Simulation summary

The (11-20) surface plane of InAl2 (P-3m1) (4.5 Å film) was studied in r2SCAN, where its work function Φ equals 4.27 eV.
Within mBEEF, a film with its surfaces parallel to the (10-10) planes of MgYAl (about 9 Å thick, with La for the outermost Y) is found to have a work function Φ of 3.17 eV.